SrB₄O₇ (strontium tetraborate) in Pmn2₁
functional: HSE06
net magnetic moment μ: 0.00 μB per atom

Fe2B2O5 in P-1
functional: Boltzmann equation in r²SCAN+U
coherence fraction κ_C/κ_L at room temperature (r2SCAN+U, BTE): 13.00 %
mean relative phonon linewidth at room temperature (r2SCAN+U): 3.3 %

Sc₆Se₅(131) surface in C2/m
functional: r²SCAN
work function φ: 3.11 eV

AsSe₂ in C2
functional: r²SCAN+rVV10
average volume per atom: 26.5 A^3/atom